Calculations on EuB₄O₇ in Pmn2₁ with r²SCAN+U yield an average spin moment per Eu atom including induced moments of 7 μ_B.
Calculations on K₄Os₂OCl₁₀ in I4/mmm with r²SCAN+rVV10 yield a hull distance of 0.0 meV atom⁻¹, an E_coh per atom of 3.73 eV atom⁻¹, a D_calc of 3.57 g/cc and an energy of formation including the spin-orbit interaction of -1.562 eV atom⁻¹.